Simulation summary

Ir2RhCo9 in P-62m
functional: PET-OMat-S (machine-learned potential)
atomic volume: 12 Å³/atom